## clean Ge(001)-(2×1), neutral Si atom on Ge's site, A = 1.28 nm² per surface cell
r2SCAN+rVV10 results
d$_{avg}$ of the Si–host bonds with Si in atomic layer 6: 2.41 Å
mean length of the Si atom's bonds to the host (in the ninth atomic layer): 2.41 Å

## bare GaN(10$\bar{1}$0) surface, reaction Si (adatom) + Ga (top layer) → Si (top layer) + Ga (adatom) (incorporation of an adatom), A = 1.32 nm² per surface cell
r2SCAN+rVV10 results
mean length of the bonds between the silicon adatom and neighbouring substrate atoms: 2.07 Å
average bond length between Si in the topmost layer and the host atoms: 2.06 Å